{"formula": "Bi2SO5", "sg": "P-1", "xc": "r²SCAN+rVV10", "net magnetic moment [μB per atom]": 0.00}
{"formula": "IrAu3OF4", "sg": "Cmmm", "xc": "DFT (r2SCAN)", "net magnetic moment [μB per atom]": 0.00}
{"formula": "ordered NiHf0.5Zr0.5S3", "sg": "P-3m1", "xc": "r²SCAN+rVV10", "net magnetic moment [μB per atom]": 0.00}
{"formula": "Sc2CaSrO5", "sg": "P4/mmm", "xc": "DFT (r2SCAN)", "net magnetic moment [μB per atom]": 0.00}
{"formula": "Cd3Pr2Sb4", "sg": "Pc", "xc": "r²SCAN+rVV10", "remark": "4f moments left out", "net magnetic moment [μB per atom]": 0.00}
{"formula": "Ba2NiThO6", "sg": "R-3m", "xc": "DFT (r2SCAN)", "net magnetic moment [μB per atom]": 0.00}
{"formula": "OsSbO5", "sg": "P2_1/c", "xc": "r²SCAN+rVV10", "net magnetic moment [μB per atom]": 0.00}
{"formula": "V2LaBaO6", "sg": "I-4m2", "xc": "r²SCAN+U", "net magnetic moment [μB per atom]": 0.00}
{"formula": "SnGe", "sg": "F-43m", "xc": "DFT (r2SCAN)", "net magnetic moment [μB per atom]": 0.00}
{"formula": "SnZn2Sb2", "sg": "C2/m", "xc": "r²SCAN+rVV10", "net magnetic moment [μB per atom]": 0.00}
{"formula": "ordered AlSb0.5As0.5", "sg": "R3m", "xc": "r²SCAN+rVV10", "net magnetic moment [μB per atom]": 0.00}
{"formula": "Al3BaGe", "sg": "I4mm", "xc": "DFT (r2SCAN)", "net magnetic moment [μB per atom]": 0.00}